Calculated properties

We ran r²SCAN on CoIr2 [P-3m1] and found that its Drude plasma frequency is 6.74 eV, its rms Fermi velocity ⟨v_F²⟩^(1/2) is 4.63 ×10⁵ m/s, its ρλ is 5.72 ×10⁻¹⁶ Ω m², its ω_p,min is 4.25 eV, its largest intraband plasma frequency is 7.69 eV and its product of resistivity and electron mean free path along the most favourable axis is 4.60 ×10⁻¹⁶ Ω m². We ran r²SCAN on Ti4NiRh [P4/mmm] and found that its Drude plasma frequency is 3.82 eV, its rms Fermi velocity ⟨v_F²⟩^(1/2) is 3.70 ×10⁵ m/s, its ρλ is 12.9 ×10⁻¹⁶ Ω m², its ω_p,min is 2.87 eV, its largest intraband plasma frequency is 4.22 eV and its product of resistivity and electron mean free path along the most favourable axis is 10.7 ×10⁻¹⁶ Ω m². We ran r²SCAN on Gd3Sn7 [Cmmm] and found that its Drude plasma frequency is 3.61 eV, its rms Fermi velocity ⟨v_F²⟩^(1/2) is 5.99 ×10⁵ m/s, its ρλ is 25.0 ×10⁻¹⁶ Ω m², its ω_p,min is 2.41 eV, its largest intraband plasma frequency is 4.29 eV and its product of resistivity and electron mean free path along the most favourable axis is 19.2 ×10⁻¹⁶ Ω m². When Y6AlTe5 [C2/m] is calculated with r2SCAN+rVV10, the Drude plasma frequency is 3.61 eV, the rms Fermi velocity ⟨v_F²⟩^(1/2) is 5.80 ×10⁵ m/s, the ρλ is 22.6 ×10⁻¹⁶ Ω m², the ω_p,min is 3.44 eV, the largest intraband plasma frequency is 3.71 eV and the product of resistivity and electron mean free path along the most favourable axis is 20.9 ×10⁻¹⁶ Ω m². We ran r²SCAN on Ca3Au7Si4 [C2/m] and found that its Drude plasma frequency is 3.83 eV, its rms Fermi velocity ⟨v_F²⟩^(1/2) is 5.93 ×10⁵ m/s, its ρλ is 20.9 ×10⁻¹⁶ Ω m², its ω_p,min is 2.73 eV, its largest intraband plasma frequency is 5.01 eV and its product of resistivity and electron mean free path along the most favourable axis is 11.8 ×10⁻¹⁶ Ω m². We ran r²SCAN on MgCu2Zn4 [I4/mmm] and found that its Drude plasma frequency is 7.19 eV, its rms Fermi velocity ⟨v_F²⟩^(1/2) is 9.84 ×10⁵ m/s, its ρλ is 9.84 ×10⁻¹⁶ Ω m², its ω_p,min is 5.96 eV, its largest intraband plasma frequency is 7.74 eV and its product of resistivity and electron mean free path along the most favourable axis is 8.51 ×10⁻¹⁶ Ω m². When PtSn2Bi2Se2 [C2/m] is calculated with r2SCAN+rVV10, the Drude plasma frequency is 3.29 eV, the rms Fermi velocity ⟨v_F²⟩^(1/2) is 5.13 ×10⁵ m/s, the ρλ is 25.0 ×10⁻¹⁶ Ω m², the ω_p,min is 2.13 eV, the largest intraband plasma frequency is 3.92 eV and the product of resistivity and electron mean free path along the most favourable axis is 18.0 ×10⁻¹⁶ Ω m². When Fe2ZrGa [Pmma] is calculated with r²SCAN, the Drude plasma frequency is 2.57 eV, the rms Fermi velocity ⟨v_F²⟩^(1/2) is 2.69 ×10⁵ m/s, the ρλ is 22.2 ×10⁻¹⁶ Ω m², the ω_p,min is 1.46 eV, the largest intraband plasma frequency is 3.35 eV and the product of resistivity and electron mean free path along the most favourable axis is 13.7 ×10⁻¹⁶ Ω m². When Sc3PdAu2 [P4/mmm] is calculated with r²SCAN, the Drude plasma frequency is 5.33 eV, the rms Fermi velocity ⟨v_F²⟩^(1/2) is 5.85 ×10⁵ m/s, the ρλ is 10.6 ×10⁻¹⁶ Ω m², the ω_p,min is 4.39 eV, the largest intraband plasma frequency is 5.74 eV and the product of resistivity and electron mean free path along the most favourable axis is 9.32 ×10⁻¹⁶ Ω m². We ran r²SCAN on PdAg3Au2 [P6/mmm] and found that its Drude plasma frequency is 6.31 eV, its rms Fermi velocity ⟨v_F²⟩^(1/2) is 9.57 ×10⁵ m/s, its ρλ is 12.1 ×10⁻¹⁶ Ω m², its ω_p,min is 5.21 eV, its largest intraband plasma frequency is 8.07 eV and its product of resistivity and electron mean free path along the most favourable axis is 7.38 ×10⁻¹⁶ Ω m². We ran r²SCAN on MgPd3 [Pmmn] and found that its Drude plasma frequency is 3.33 eV, its rms Fermi velocity ⟨v_F²⟩^(1/2) is 3.20 ×10⁵ m/s, its ρλ is 17.8 ×10⁻¹⁶ Ω m², its ω_p,min is 2.49 eV, its largest intraband plasma frequency is 3.76 eV and its product of resistivity and electron mean free path along the most favourable axis is 13.9 ×10⁻¹⁶ Ω m². We ran r²SCAN on Pd8Ga2P [P4/mmm] and found that its Drude plasma frequency is 3.57 eV, its rms Fermi velocity ⟨v_F²⟩^(1/2) is 4.96 ×10⁵ m/s, its ρλ is 20.7 ×10⁻¹⁶ Ω m², its ω_p,min is 3.05 eV, its largest intraband plasma frequency is 3.81 eV and its product of resistivity and electron mean free path along the most favourable axis is 18.4 ×10⁻¹⁶ Ω m². When YAu2Te3 [C2/m] is calculated with r2SCAN+rVV10, the Drude plasma frequency is 2.23 eV, the rms Fermi velocity ⟨v_F²⟩^(1/2) is 3.68 ×10⁵ m/s, the ρλ is 38.0 ×10⁻¹⁶ Ω m², the ω_p,min is 1.48 eV, the largest intraband plasma frequency is 3.10 eV and the product of resistivity and electron mean free path along the most favourable axis is 19.5 ×10⁻¹⁶ Ω m². We ran r²SCAN on Mg6Pd2Ag [P-3m1] and found that its Drude plasma frequency is 7.19 eV, its rms Fermi velocity ⟨v_F²⟩^(1/2) is 10.4 ×10⁵ m/s, its ρλ is 10.1 ×10⁻¹⁶ Ω m², its ω_p,min is 6.86 eV, its largest intraband plasma frequency is 7.35 eV and its product of resistivity and electron mean free path along the most favourable axis is 9.76 ×10⁻¹⁶ Ω m². We ran r²SCAN on Ti6AuAl5 [P2/m] and found that its Drude plasma frequency is 2.34 eV, its rms Fermi velocity ⟨v_F²⟩^(1/2) is 2.43 ×10⁵ m/s, its ρλ is 24.4 ×10⁻¹⁶ Ω m², its ω_p,min is 2.13 eV, its largest intraband plasma frequency is 2.60 eV and its product of resistivity and electron mean free path along the most favourable axis is 21.1 ×10⁻¹⁶ Ω m². We ran r²SCAN on Hf9InSn2 [P4/mmm] and found that its Drude plasma frequency is 2.97 eV, its rms Fermi velocity ⟨v_F²⟩^(1/2) is 3.59 ×10⁵ m/s, its ρλ is 21.3 ×10⁻¹⁶ Ω m², its ω_p,min is 2.58 eV, its largest intraband plasma frequency is 3.15 eV and its product of resistivity and electron mean free path along the most favourable axis is 19.2 ×10⁻¹⁶ Ω m².